First-principles data

W-doped Σ9 (114)[1-10] symmetric tilt grain boundary in bcc Mo, Mo-site substitution at the loosest site, GB area per solute 0.84 nm² / r2SCAN meta-GGA (remark: this method missed its lab check) / energy change on moving the solute from a substitutional site in bulk Mo to the segregation site 0.19 eV